| Formula | System | Theory | Shortest Ir-Mo distance from the solute [Å] | Bader charge on the Ir solute atom [e] | Voronoi cell volume of the Ir solute [Å³] |
|---|---|---|---|---|---|
| Ir solute at the Σ5(310)[001] STGB in bcc Mo | preferred segregation site, areal solute density 1/0.78 nm⁻² | r2SCAN | 2.54 | -1.33 | 16.3 |